Simulation summary

Compound  Symmetry  System  Functional  Remark  Result
the aqueous cleavage of the Ti-O bond of Ti(OH)3-OTi(OH)3 (a cluster model of TiO2) by H3PO4  -  2 further explicit waters, etchant at 1 mol/L, an alternative to the lowest path found, a path on which the metal first binds the new group  LC-ωPBE-D3(BJ)/SMD//B3LYP-D4  this method missed its lab check; the metal has fewer neighbors than in many solids, so may react far more easily than its film; the metal may hold too few waters; ωB97M-V's barriers on metals are below measured ones; forms with a further bridge, which can be much lower, were left out  maximum Gibbs energy rise from the reactants or any minimum to a later transition state at 25 °C 49.4 kJ mol⁻¹
luzonite Ga$_{3}$AlAs$_{4}$  P-43m  Sn$_\text{As}$ defect, atomically ordered alloy  DFT-HSE06  not checked against measurements  lowest charge state that is stable -1 e
bixbyite In2O3  Ia-3  Al on In's site next to W on In's site, charge +3, C1 symmetry  PBEsol at r2SCAN's lattice  -  d$_{min}$(Al–O) at the defect 1.835 Å
amorphous phase of In-Ga-Zn-O with 3:2:1 cation stoichiometry  -  O atom (bonded to 2 In and 2 Ga; 3.11 Å from the defect) at an O vacancy holding one H (charge -1; as H on metal; the missing O was bonded to 1 In, 1 Ga and 1 Zn; nearest metals Zn at 1.9 Å, Ga at 1.9 Å, In at 2.2 Å, Ga at 3.2 Å and In at 3.7 Å)  DFT-r2SCAN  such values missed their lab check; a learned potential made the glass; metals trap two of the electrons, and in HSE06 such forms are almost never as stable as charge +1  nuclear quadrupole coupling constant C_Q of ¹⁷O 2.11 MHz; quadrupolar asymmetry parameter η$_{Q}$ 0.28